At the r2SCAN+D3(BJ) level, rock-salt beryllium telluride shows a volume of 18.8 Å^3/atom.
At the LDA level, stannite ZnCu2SiTe4 shows a theoretical Eg^dir of 0.283 eV. Experiment gives it a band gap of 1.47 eV (stannite, 300 K, direct).
According to PET-OMAD-S (machine-learned potential), MgAuZn2Se4 [I-42m] (remark: doubtful: the cell is unstable against strain in DFT) has a c44 of 23.47 GPa, a VRH Poisson's ratio of 0.384, a polycrystalline longitudinal sound velocity of 3.680 km/s, an aggregate shear-wave velocity VS of 1.597 km/s and an elastic-constant Debye temperature TD of 186.8 K.
At the LDA level, rhombohedral Y2Ge [R-3m] shows a volume of 27.9 Å^3/atom.